DFT results

Ca on Si's site in 4H-SiC [P63mc] (4H polytype, charge +1, spin 3/2, on the quasi-cubic site of Si, about Cs symmetry, nucleus: C with 3 Si at 1.85 to 1.86 Å and 1 Ca at 2.25 Å, with the most spin, mean of 2 alike) was studied in PBEsol on HSE06 geometries (remark: a state with opposed spins is lower; the ground state is unsure), where its isotropic ¹³C hyperfine coupling a equals 11.1 MHz, its axial ¹³C hyperfine coupling b (A∥ = a + 2b) equals 14.1 MHz and its net spin on the atom (in its Voronoi cell) equals 0.449 electrons.
Within HSE, a complex of substitutional Si and substitutional B in cubic C (carbon) [Fd-3m] (charge 0, spin 1/2, about C3v symmetry, nucleus: C with 4 C at 1.53 to 1.54 Å, 4.8 Å from the atom with the most spin, mean of 3 alike) is found to have an isotropic ¹³C hyperfine coupling a of 3.20 MHz, an axial ¹³C hyperfine coupling b (A∥ = a + 2b) of 0.94 MHz, a net spin on the atom (in its Voronoi cell) of 0.006 electrons, a net s spin on the atom (in its PAW sphere) of 0.001 electrons and a net p spin on the atom (in its PAW sphere) of 0.004 electrons.